| Compound | Space group | Case | Method | Result | experiment |
|---|---|---|---|---|---|
| Cs6InAs3 | P21/m | - | r2SCAN | volumetric mass density 4.64 g/cc; formation energy with respect to competing phases -42 meV atom⁻¹; cohesive energy per atom 2.08 eV per atom | - |
| Sc₃MgN | Pm-3m, cubic | - | r2SCAN | volumetric mass density 3.13 g/cc; formation energy with respect to competing phases -4 meV atom⁻¹; cohesive energy per atom 4.61 eV per atom; N(E_F) 0.77 per eV per atom | - |
| Pd₁₆B₃ | C2/c, monoclinic | - | LDA | volumetric mass density 11.50 g/cc; formation energy with respect to competing phases 1 meV atom⁻¹; N(E_F) 0.48 per eV per atom | - |
| AgCd2InS4 | Pmn21 | - | r2SCAN | volumetric mass density 4.78 g/cc; formation energy with respect to competing phases 1 meV atom⁻¹; cohesive energy per atom 3.09 eV per atom | - |
| Li₆Be₃(BO₃)₄ | P-1, triclinic | - | r2SCAN | volumetric mass density 2.37 g/cc; formation energy with respect to competing phases -5 meV atom⁻¹; cohesive energy per atom 5.82 eV per atom | - |
| PbSb₂Te₄ | R-3m, rhombohedral | - | r²SCAN+rVV10 | volumetric mass density 6.87 g/cc; formation energy with respect to competing phases 11 meV atom⁻¹; cohesive energy per atom 2.90 eV per atom | - |
| Ca₂CdSb₂ | Pnma, orthorhombic | - | r²SCAN+rVV10 | volumetric mass density 4.95 g/cc; formation energy with respect to competing phases -36 meV atom⁻¹; cohesive energy per atom 3.23 eV per atom | - |
| ZnSnAsP | I2₁2₁2₁, orthorhombic | - | r2SCAN | volumetric mass density 5.04 g/cc; formation energy with respect to competing phases 5 meV atom⁻¹; cohesive energy per atom 3.00 eV per atom | - |
| Li₈NbO₆ | P-1, triclinic | - | r2SCAN | volumetric mass density 3.13 g/cc; formation energy with respect to competing phases 57 meV atom⁻¹; cohesive energy per atom 4.59 eV per atom | - |
| Co₅Os₁₁ | P4/mmm, tetragonal | - | r2SCAN | volumetric mass density 19.12 g/cc; formation energy with respect to competing phases 262 meV atom⁻¹; cohesive energy per atom 6.80 eV per atom; N(E_F) 0.76 per eV per atom | - |
| ordered W₀.₇₅Mo₀.₂₅S₂ | P-6m2, hexagonal | - | r2SCAN | volumetric mass density 6.56 g/cc; formation energy with respect to competing phases 0 meV atom⁻¹; cohesive energy per atom 5.36 eV per atom | - |
| Ir₃Sn₇ | Im-3m, cubic | - | r2SCAN | volumetric mass density 11.14 g/cc; formation energy with respect to competing phases 23 meV atom⁻¹; cohesive energy per atom 4.63 eV per atom; N(E_F) 0.09 per eV per atom | - |
| RbSb₂Se₄ | P-1, triclinic | - | r²SCAN+rVV10 | volumetric mass density 5.12 g/cc; formation energy with respect to competing phases -15 meV atom⁻¹; cohesive energy per atom 3.05 eV per atom | - |
| Zn₃WO₆ | R3, rhombohedral | - | r²SCAN+rVV10 | volumetric mass density 7.45 g/cc; formation energy with respect to competing phases 50 meV atom⁻¹; cohesive energy per atom 4.98 eV per atom | - |
| ZnSb2O6 | P42/mnm | - | r2SCAN | volumetric mass density 6.60 g/cc; formation energy with respect to competing phases -117 meV atom⁻¹; cohesive energy per atom 4.23 eV per atom | density 6.635 g/cm³ (ordoñezite) |
| K₂Pb₂Te₃ | I2₁3, cubic | - | r²SCAN+rVV10 | volumetric mass density 5.87 g/cc; formation energy with respect to competing phases 16 meV atom⁻¹; cohesive energy per atom 3.01 eV per atom | - |
| rock-salt PbSe | Fm-3m | - | r2SCAN | volumetric mass density 8.06 g/cc; formation energy with respect to competing phases -370 meV atom⁻¹; cohesive energy per atom 3.35 eV per atom | density 8.15 g/cm³ (cubic), cohesive energy 523 kJ/mol, or 2.71 eV per atom (heats of formation) |
| Sc6IrSb2 | P-62m | - | r²SCAN+rVV10 | volumetric mass density 5.87 g/cc; formation energy with respect to competing phases 6 meV atom⁻¹; cohesive energy per atom 5.16 eV per atom; N(E_F) 0.57 per eV per atom | - |
| Rb2B2Se7 | C2/c | - | r2SCAN | volumetric mass density 3.89 g/cc; formation energy with respect to competing phases -17 meV atom⁻¹; cohesive energy per atom 3.49 eV per atom | - |
| Sr₂Zn₂I | R-3m, rhombohedral | - | r²SCAN+rVV10 | volumetric mass density 4.70 g/cc; cohesive energy per atom 2.54 eV per atom | - |
| tungsten diarsenide (WAs₂) | C2/m, monoclinic | non-spin-polarized | r²SCAN+rVV10 | volumetric mass density 10.96 g/cc; cohesive energy per atom 4.93 eV per atom; N(E_F) 0.338 per eV per atom | - |
| α-copper indium selenide | - | non-spin-polarized | r2SCAN | volumetric mass density 5.68 g/cc; cohesive energy per atom 3.40 eV per atom; N(E_F) 0.002 per eV per atom | CuInSe2 (I-42d): cohesive energy 3.239 eV per atom (mass spectrometry); CuInSe2 (chalcopyrite, I-42d): density 5.77 g/cm³ |
| CdI2-type germanium ditelluride | - | - | r²SCAN+rVV10 | volumetric mass density 6.39 g/cc; formation energy with respect to competing phases 128 meV atom⁻¹; cohesive energy per atom 2.92 eV per atom; N(E_F) 0.61 per eV per atom | - |
| ZnBeS₂ | I-42d, tetragonal | - | r2SCAN | volumetric mass density 3.42 g/cc; formation energy with respect to competing phases 13 meV atom⁻¹; cohesive energy per atom 3.88 eV per atom | - |
| ordered Cd₀.₂₅Zn₀.₇₅O | Pmn2₁, orthorhombic | - | r2SCAN | volumetric mass density 6.03 g/cc; formation energy with respect to competing phases 24 meV atom⁻¹; cohesive energy per atom 3.60 eV per atom | - |
| Ga3AlP4 | I-42m | - | r²SCAN+rVV10 | volumetric mass density 3.70 g/cc; formation energy with respect to competing phases 3 meV atom⁻¹; cohesive energy per atom 3.94 eV per atom | - |
| CuAlSeS | Cc | - | r2SCAN | volumetric mass density 4.20 g/cc; formation energy with respect to competing phases 5 meV atom⁻¹; cohesive energy per atom 4.10 eV per atom | - |
| ScMnPt₂ | Pmmm, orthorhombic | - | r2SCAN | volumetric mass density 12.50 g/cc; formation energy with respect to competing phases 26 meV atom⁻¹; cohesive energy per atom 5.68 eV per atom; N(E_F) 0.33 per eV per atom | - |
| Sc₃GaO₆ | R-3, rhombohedral | - | r2SCAN | volumetric mass density 4.39 g/cc; formation energy with respect to competing phases 11 meV atom⁻¹; cohesive energy per atom 6.60 eV per atom | - |
| Ti₆AuZn | Fm-3m, cubic | - | r2SCAN | volumetric mass density 6.88 g/cc; formation energy with respect to competing phases 84 meV atom⁻¹; cohesive energy per atom 4.30 eV per atom; N(E_F) 1.00 per eV per atom | - |
| hexagonal perovskite Ba₃MgIr₂O₉ | - | - | r2SCAN | volumetric mass density 7.75 g/cc; cohesive energy per atom 5.33 eV per atom; N(E_F) 0.173 per eV per atom | - |
| γ-indium sesquiselenide | - | - | r2SCAN | volumetric mass density 5.16 g/cc; formation energy with respect to competing phases -24 meV atom⁻¹; cohesive energy per atom 3.17 eV per atom | In2Se3 (orthorhombic): density 5.67 g/cm³; In2Se3 (phase not stated): cohesive energy 3.05 eV per atom (heats of formation) |